Calculated properties

With DFT-r2SCAN, we obtain for Pr$_{2}$Ga$_{2}$Ge (space group Immm) a shear elastic modulus of 35 GPa and a modulus of elasticity of 90 GPa.
With r2SCAN+rVV10, harmonic, we obtain for BaZnSbF (space group P4/nmm) a frequency of the lowest-lying optic mode at the Brillouin-zone centre (r²SCAN, imaginary taken as negative) of 31 cm⁻¹, a highest zone-centre mode frequency from r²SCAN, neglecting LO–TO splitting of 251 cm⁻¹, a DFT (r2SCAN) frequency of the lowest-lying period-doubling lattice mode (imaginary taken as negative) of -19 cm⁻¹, a largest-magnitude imaginary frequency in the r2SCAN phonon spectrum (shown as negative, 0 if none) of -19 cm⁻¹ and a maximum phonon wavenumber at the r2SCAN level of 275 cm⁻¹.